First-principles data

Sc2FePt (Fm-3m), neutral O interstitial, 32-atom cell by HSE06 hybrid DFT (remark: doubtful: the cells may be in different spin or electronic states, so their differences needn't come from the stated change) -> electronic density of states near the Fermi level (within about 0.4 eV) 0.431 states/eV per atom, total spin moment per cell 5.403 μ_B
Ag2 Au9 Pd1 (P4/mmm), neutral V_Au center (site 3 of 4), 24-atom cell by vdW-DF2 -> electronic density of states near the Fermi level (within about 0.4 eV) 0.292 states/eV per atom
B8 AlP, Te_P center, 1 in 18 by mBEEF -> electronic density of states near the Fermi level (within about 0.4 eV) 0.065 states/eV per atom
AlB2-type NbB2, Au_Nb center, 1 in 8 by HSE06 hybrid DFT -> electronic density of states near the Fermi level (within about 0.4 eV) 0.254 states/eV per atom
Nb1 S4 Se4 W3 (P-6m2), neutral V_Se center (site 1 of 2), 36-atom cell by DFT-LDA -> electronic density of states near the Fermi level (within about 0.4 eV) 0.249 states/eV per atom
As2 Sc6 Se1 Te3 (P-1), P_Te center (site 1 of 2), 1 in 9 by BEEF-vdW -> electronic density of states near the Fermi level (within about 0.4 eV) 0.520 states/eV per atom
Ti3PtSi4 (Pm), Mo substituting for Ti (site 3 of 3), 1 in 12 by optB88-vdW -> electronic density of states near the Fermi level (within about 0.4 eV) 0.604 states/eV per atom
Mo2 Nb1 W3 (Imma) by r2SCAN+SOC -> electronic density of states near the Fermi level (within about 0.4 eV) 0.423 states/eV per atom
L21 ScAu2Al by r2SCAN+rVV10 -> electronic density of states near the Fermi level (within about 0.4 eV) 0.388 states/eV per atom
La1 Pt1 Si2 (Cmcm) by rev-vdW-DF2 -> electronic density of states near the Fermi level (within about 0.4 eV) 0.373 states/eV per atom
HfTiSi (P31m), Sc substituting for Ti, 1 in 9 by r2SCAN meta-GGA -> electronic density of states near the Fermi level (within about 0.4 eV) 0.637 states/eV per atom
L12 Ni3Ge, Mo_Ge center, 1 in 8 by DFT-LDA -> electronic density of states near the Fermi level (within about 0.4 eV) 0.622 states/eV per atom
Ge1 S3 Sc6 Se2 (C2/m), Zr_Sc center (site 2 of 2), 1 in 18 by r2SCAN meta-GGA -> electronic density of states near the Fermi level (within about 0.4 eV) 0.437 states/eV per atom
C5 Hf1 Ta2 V2 (R3m), neutral Vac_C center (next to 6 Ta), 40-atom cell by r2SCAN+SOC -> electronic density of states near the Fermi level (within about 0.4 eV) 0.369 states/eV per atom
Mo1 Ta6 W1 (I4/mmm), neutral V_Mo center, 32-atom cell by HSE06 hybrid DFT -> electronic density of states near the Fermi level (within about 0.4 eV) 0.875 states/eV per atom
Nb1 Ni2 (I4/mmm) by DFT-LDA -> electronic density of states near the Fermi level (within about 0.4 eV) 0.628 states/eV per atom